Calculated properties

At the r²SCAN+U level, CoVO4 (cobalt vanadium oxide) (#62) shows a formation energy per atom of -1.82 eV per atom. At the r²SCAN+rVV10 level, Tl3Si26 (thallium silicide) (#164) shows a formation energy per atom of 0.04 eV per atom. At the r2SCAN meta-GGA level, Ce4PtO9 (Fmmm) shows a formation energy per atom of -3.23 eV per atom. According to r²SCAN+rVV10, RbY2BiTe2 (rubidium yttrium bismuth telluride) (#164) has a formation energy per atom of -1.48 eV per atom. According to r2SCAN meta-GGA, HfTiNb2C4 (P2/m) has a formation energy per atom of -0.84 eV per atom. At the r2SCAN meta-GGA level, gallium orthotantalate (GaTaO4) (#12) shows a formation energy per atom of -2.68 eV per atom. At the HSE06 hybrid DFT level, KCuHfSe3 (potassium copper hafnium selenide) (#11) shows a formation energy per atom of -1.29 eV per atom. According to r²SCAN+rVV10, LiMg2Hg2AlS6 (P1) has a formation energy per atom of -1.08 eV per atom.